Simulation summary

Rh(100) slab, initially bare, with I surface coverage of 3.5 atoms per square nanometre, removal of one surface atom as Rh(g), 1.15 nm² cell
functional: rev-vdW-DF2//r2SCAN+rVV10
remark: not checked against measurements; an upper bound; r2SCAN+rVV10's magnetism here may be an artefact
lowest removal energy found among the sites, with any ligands supplied by the surface: 6.74 eV

SiH2I2/NiSi2(111) (Si termination, CO precoverage 7.8 nm⁻²), 1.15 nm² cell
functional: rev-vdW-DF2
remark: this method missed its lab check on clean surfaces; the surface itself rearranges; the layer rearranges into a lower form than its reference; the layer has a lower arrangement that the search missed; the layer is metastable
E_ads (negative if bound): -0.49 eV
change in adsorption energy relative to the clean surface (positive = weaker binding): 0.05 eV